{"compound": "cobalt palladium silicide CoPd3Si4", "space_group": "Pm", "system": "+2.4% equibiaxial strain in (001)", "method": "DFT-PBEsol", "longest Si bond length in the first coordination shell [Å]": 2.950, "strain along the (001) plane normal [%]": -2.337}
{"compound": "palladium nickel silicide PdNi3Si4", "space_group": "Pm", "system": "-1% axial strain in the [001] direction", "method": "DFT-PBEsol", "longest Si bond length in the first coordination shell [Å]": 2.763, "average lateral strain [%]": 0.331}
{"compound": "ordered Si0.5Ge2.5N4", "space_group": "Cc", "system": "-0.8% equibiaxial strain in (001)", "method": "DFT-PBEsol", "longest Si bond length in the first coordination shell [Å]": 1.748, "strain along the (001) plane normal [%]": 0.523}
{"compound": "SiO2", "space_group": "Pccn", "system": "+1.6% equibiaxial strain in (100)", "method": "DFT-PBEsol", "longest Si bond length in the first coordination shell [Å]": 1.630, "strain along the (100) plane normal [%]": -1.479}
{"compound": "HfNb3Si4", "space_group": "Pmmm", "system": "at 16 GPa", "method": "DFT-PBEsol", "longest Si bond length in the first coordination shell [Å]": 2.915, "volumetric change [%]": -8.057}
{"compound": "ordered PtSi0.5Ge0.5", "space_group": "Pmc2_1", "system": "+1.5% axial strain in the [100] direction", "method": "DFT-PBE", "longest Si bond length in the first coordination shell [Å]": 3.008, "average lateral strain [%]": -0.537}
{"compound": "C54 TiSi2", "space_group": "Fddd", "system": "at 4.5 GPa", "method": "DFT (r2SCAN)", "longest Si bond length in the first coordination shell [Å]": 2.762, "volumetric change [%]": -2.843}
{"compound": "ordered Hf0.5Ti0.5Si2", "space_group": "Amm2", "method": "DFT-PBE", "longest Si bond length in the first coordination shell [Å]": 2.803}